Computed values

| Crystal | Symmetry | System | Functional | V/N [Å³ per atom] |
|---|---|---|---|---|
| AlGa | P4/mmm | at 8 GPa | rVV10 | 15.9 |
| NiRuGeSi | P21/m | (010) in-plane biaxial strain of +3% | PET-OMat-S (machine-learned potential) | 14.1 |